DFT results

crystal, symmetry, system, functional, remark, result, experiment
TeO3, P6/mmm, no spin, DFT (r2SCAN), -, density 5.13 g/cm³; cohesive energy 3.53 eV/atom; states at Fermi level 0.057 per eV per atom, TeO3 (R-3c): density = 5.07 g/cm³
NbCo₂As₃, #166, -, r2SCAN+rVV10, -, calculated band gap 0.00 eV, -
Cu₄GeO₄, #12, -, DFT (r2SCAN), the magnetic order is undecided, magnetic moment 0.10 μB/atom, -
Cu₂AuGe, #194, -, DFT (r2SCAN), -, magnetic moment 0.00 μB/atom, -